Formula & System & Method & Remark & Result \\
\hline
Si(111) with a full monolayer of atomic H in atop positions & ordered monolayer of the alkene C13H26 (Si-H* + R-CH=CH2 → Si-CH2CH2R*, R = undecyl), 5.21 molecules per nm², 2 per cell & rev-vdW-DF2 & this kind of calculation missed its lab check; such changes were mostly too negative & change in work function on coating (the step in the vacuum level, with no band bending) -0.81 eV \\
hydroxylated α-Al₂O₃(0001) surface with 15.3 bridging OH groups per nm² & ordered monolayer of the silanetriol C18H40O3Si (O-H* + R-Si(OH)3 → O-Si(OH)2R* + H2O, R = octadecyl), 3.41 molecules per nm², 2 per cell & BEEF-vdW on rev-vdW-DF2 geometries & this kind of calculation missed its lab check; such changes were mostly too negative; the silanes aren't cross-linked & change in work function on coating (the step in the vacuum level, with no band bending) 1.01 eV \\
clean W(110) & ordered monolayer of the carboxylic acid C11H5F17O2 (R-COOH → RCOO* + ½ H2, R = 1H,1H,2H,2H-perfluorodecyl), 2.36 molecules per nm², 1 per cell & rev-vdW-DF2 & this kind of calculation missed its lab check; such changes were mostly too negative & change in work function on coating -1.37 eV \\
unmodified HfO₂(1̄11) in the monoclinic phase & ordered monolayer of the thiol C11H24OS (R-SH → RS* + H*, R = 11-hydroxyundecyl, H* on a surface anion), 2.29 molecules per nm², 1 per cell & rev-vdW-DF2 & this kind of calculation missed its lab check; such changes were mostly too negative & change in work function on coating (the step in the vacuum level, with no band bending) -1.40 eV \\
clean Cu(100) & ordered monolayer of the thiol C4H10S (R-SH → RS* + ½ H2, R = butyl), 5.26 molecules per nm², 2 per cell & optB88-vdW on rev-vdW-DF2 geometries & this kind of calculation missed its lab check; without the metal adatoms that real thiolates bind; such changes were mostly too negative; noisy by about 0.05 eV & change in work function on coating -1.81 eV \\
clean Ni(111) & ordered monolayer of the thiol C4H10S (R-SH → RS* + ½ H2, R = butyl), 4.81 molecules per nm², 1 per cell & BEEF-vdW on rev-vdW-DF2 geometries & this kind of calculation missed its lab check; such changes were mostly too negative & change in work function on coating -1.47 eV \\
clean Mo(110) & ordered monolayer of the alkyne C6H10 (R-C≡CH → RCC* + ½ H2, R = butyl), 4.77 molecules per nm², 1 per cell & rev-vdW-DF2 & this kind of calculation missed its lab check; such changes were mostly too negative & change in work function on coating -0.90 eV \\
unfunctionalized Cu₂O(111) & ordered monolayer of the alcohol C12H26O (R-OH → RO* + H*, R = dodecyl, H* on a surface anion), 3.23 molecules per nm², 1 per cell & optB88-vdW on rev-vdW-DF2 geometries & this kind of calculation missed its lab check; such changes were mostly too negative; a non-stoichiometric surface may be more stable; protons moved, so the layer isn't quite the equation's product; includes a rearrangement of the surface & change in work function on coating (the step in the vacuum level, with no band bending) -1.95 eV \\
clean TiO₂ anatase (101) & ordered monolayer of the carboxylic acid C5H10O2 (R-COOH → RCOO* + H*, R = butyl, H* on a surface anion), 5.17 molecules per nm², 2 per cell & BEEF-vdW on rev-vdW-DF2 geometries & this kind of calculation missed its lab check; such changes were mostly too negative; protons moved, so the layer isn't quite the equation's product & change in work function on coating (the step in the vacuum level, with no band bending) -1.48 eV \\
clean Co(0001) & ordered monolayer of the carboxylic acid C9H18O2 (R-COOH → RCOO* + ½ H2, R = octyl), 4.76 molecules per nm², 1 per cell & optB88-vdW on rev-vdW-DF2 geometries & this kind of calculation missed its lab check; such changes were mostly too negative; noisy by about 0.05 eV & change in work function on coating -1.61 eV \\
unfunctionalized TiN(100) & ordered monolayer of the phosphonic acid C11H25O3P (R-PO(OH)2 → RPO3H* + ½ H2, R = undecyl), 4.48 molecules per nm², 2 per cell & rev-vdW-DF2 & this kind of calculation missed its lab check; such changes were mostly too negative & change in work function on coating 0.37 eV \\
bare Ru(0001) & ordered monolayer of the phosphonic acid C4H11O3P (R-PO(OH)2 → RPO3* + H2, R = butyl), 3.17 molecules per nm², 1 per cell & rev-vdW-DF2 & this kind of calculation missed its lab check; such changes were mostly too negative & change in work function on coating -0.91 eV \\
unmodified WO₃(001) in the monoclinic phase & ordered monolayer of the phosphonic acid C12H24F3O3P (R-PO(OH)2 → RPO3H* + H*, R = 12,12,12-trifluorododecyl, H* on a surface anion), 1.84 molecules per nm², 1 per cell & rev-vdW-DF2 & this kind of calculation missed its lab check; such changes were mostly too negative; protons moved, so the layer isn't quite the equation's product & change in work function on coating (the step in the vacuum level, with no band bending) -0.96 eV \\
clean Ta(110) & ordered monolayer of the thiol C12H26S (R-SH → RS* + ½ H2, R = dodecyl), 4.35 molecules per nm², 1 per cell & optB88-vdW on rev-vdW-DF2 geometries & this kind of calculation missed its lab check; such changes were mostly too negative; noisy by about 0.05 eV & change in work function on coating -2.38 eV \\
unmodified ZrO₂(1̄11) in the monoclinic phase & ordered monolayer of the thiol C11H24S (R-SH → RS* + H*, R = undecyl, H* on a surface anion), 4.51 molecules per nm², 2 per cell & BEEF-vdW on rev-vdW-DF2 geometries & this kind of calculation missed its lab check; such changes were mostly too negative; protons moved, so the layer isn't quite the equation's product & change in work function on coating (the step in the vacuum level, with no band bending) -0.61 eV \\
clean Ir(111) & ordered monolayer of the thiol C12H26S (R-SH → RS* + ½ H2, R = dodecyl), 4.49 molecules per nm², 2 per cell & r2SCAN+rVV10 on rev-vdW-DF2 geometries & this kind of calculation missed its lab check; such changes were mostly too negative & change in work function on coating -2.10 eV \\
SiO₂(0001) (α-quartz, 9.7 geminal SiOH/nm²) & ordered monolayer of the aminosilane C6H17NSi (O-H* + R-SiMe2(NMe2) → O-SiMe2R* + HNMe2, R = ethyl), 2.44 molecules per nm², 2 per cell & rev-vdW-DF2 & this kind of calculation missed its lab check; such changes were mostly too negative & change in work function on coating (the step in the vacuum level, with no band bending) -1.01 eV \\
bare Ag(111) & ordered monolayer of the thiol C18H38S (R-SH → RS* + ½ H2, R = octadecyl), 4.63 molecules per nm², 1 per cell & r2SCAN+rVV10 on rev-vdW-DF2 geometries & this kind of calculation missed its lab check; without the metal adatoms that real thiolates bind; such changes were mostly too negative & change in work function on coating -0.47 eV \\
clean Au(111) & ordered monolayer of the phosphonic acid C12H27O3P (R-PO(OH)2 → RPO3* + H2, R = dodecyl), 3.43 molecules per nm², 1 per cell & BEEF-vdW on rev-vdW-DF2 geometries & this kind of calculation missed its lab check; such changes were mostly too negative; without the herringbone reconstruction & change in work function on coating 0.23 eV \\